| Compound | Symmetry | System | Method | Result |
|---|---|---|---|---|
| NaBeP | P-6m2, hexagonal | Al<sub>Be</sub> defect, 12.5% Al-doped | r²SCAN | calculated gap between filled and empty levels 0.000 eV |
| Li<sub>3</sub>VOF<sub>5</sub> | P1, triclinic | Vac<sub>Li</sub>[0] defect (site 2 of 3), 30-site supercell | DD-RSH-CAM | calculated gap between filled and empty levels 5.473 eV; net spin moment of the cell 2 μB; largest spin moment on one atom 0.861 μB |
| SrSc2O4 | Cmcm | Pb substituting for Sc, 1 in 12 | B3LYP | calculated gap between filled and empty levels 1.306 eV; net spin moment of the cell 1 μB; largest spin moment on one atom 0.202 μB |
| Pb<sub>3</sub>CdSeTe<sub>3</sub> | Pmmm, orthorhombic | V<sub>Pb</sub>[0] defect (site 2 of 2), 32-site supercell | LDA | calculated gap between filled and empty levels 0.000 eV |
| ordered In<sub>0.375</sub>Ga<sub>0.25</sub>Al<sub>0.375</sub>As | Cm, monoclinic | Sn<sub>Ga</sub> defect (site 1 of 2), 1 out of 6 | HSE06 | calculated gap between filled and empty levels 0.000 eV |
| WAlO<sub>4</sub> | C2/m, monoclinic | Au<sub>W</sub> defect, 1 out of 6 | DD-PBE0 | calculated gap between filled and empty levels 1.937 eV; net spin moment of the cell 1 μB; largest spin moment on one atom 0.502 μB |
| CaNi<sub>4</sub>O<sub>8</sub> | R-3m, rhombohedral | - | r²SCAN+rVV10 | calculated gap between filled and empty levels 0.104 eV |
| In4As3Sb | P-4m2 | Te substituting for As (site 2 of 2), 1 in 12 | r²SCAN | calculated gap between filled and empty levels 0.000 eV |